First-principles data

According to r²SCAN, ZnCuO2 in P3m1, #156 has a density of states within about 0.4 eV of the Fermi level of 0.684 states/eV per atom.

According to GGA-PBE, a sheet of AlVTe4 has a density of states within about 0.4 eV of the Fermi level of 0.545 states/eV per atom and a largest spin moment on one atom of 1.154 μB.

According to r²SCAN, Hg6TeS2Se3 in Cm has a density of states within about 0.4 eV of the Fermi level of 0.051 states/eV per atom.

According to GFN1-xTB (tight binding), Ge2C in P3m1, #156 (under 6 GPa) has a density of states within about 0.4 eV of the Fermi level of 0.134 states/eV per atom.

At the LAK level, Ga4Al2N5P in P3m1 shows a density of states within about 0.4 eV of the Fermi level of 0.033 states/eV per atom.

At the rSCAN level, Fe2Ti2Ba2As4O in I4/mmm, #139 ((001)-plane biaxial strain: +3.6%, cell clamped out of plane) (remark: doubtful) shows a density of states within about 0.4 eV of the Fermi level of 0.674 states/eV per atom.

According to GGA-PBE, NbHf2TiO8 in Cmm2, #35 (remark: doubtful) has a density of states within about 0.4 eV of the Fermi level of 0.318 states/eV per atom and a spin polarisation near the Fermi level of 64.62 %.

At the r²SCAN level, Ge9Sn2Si in Cm, #8 shows a density of states within about 0.4 eV of the Fermi level of 0.028 states/eV per atom.

According to BLYP, Co5Ag6Cu in P3m1 has a density of states within about 0.4 eV of the Fermi level of 0.773 states/eV per atom, a spin polarisation near the Fermi level of -62.01 % and a largest spin moment on one atom of 1.765 μB.

According to WC, TiHf2N3 in C2/m, #12 has a density of states within about 0.4 eV of the Fermi level of 0.339 states/eV per atom.

At the GGA-PBEsol level, WNbO5 in Pmc2_1, #26 shows a density of states within about 0.4 eV of the Fermi level of 0.289 states/eV per atom.

According to GGA-PBEsol, MoWCr2N4 in P3m1, #156 ((0001)-plane biaxial strain: -3.6%, cell clamped out of plane) (remark: doubtful) has a density of states within about 0.4 eV of the Fermi level of 0.519 states/eV per atom, an energy relative to the unstrained cell of 69.26 meV/atom and a mean in-plane stress, positive in tension of -37.17 GPa.

According to rev-vdW-DF2, SnMo3Te8 in Pmm2, #25 (strained +6.75% in shear between [100] and [001]) has a density of states within about 0.4 eV of the Fermi level of 0.404 states/eV per atom, an energy relative to the unstrained cell of 12.48 meV/atom and a shear stress of 2.256 GPa.

At the vdW-DF2 level, Ni3CoSi8 in Pmmm, #47 ((001) biaxial strain, ε = +1%) shows a density of states within about 0.4 eV of the Fermi level of 0.222 states/eV per atom.

At the GGA-PBEsol level, Nb3ZrC2N2 in P-3m1, #164 (P-3m1-ordered, unlike-pair fraction 12%) shows a density of states within about 0.4 eV of the Fermi level of 0.369 states/eV per atom and an energy relative to the P3m1 order of 19.60 meV/atom.

At the BLYP level, W3Mo3Co7 in R3m shows a density of states within about 0.4 eV of the Fermi level of 1.097 states/eV per atom, a spin polarisation near the Fermi level of -3.22 % and a largest spin moment on one atom of 0.651 μB.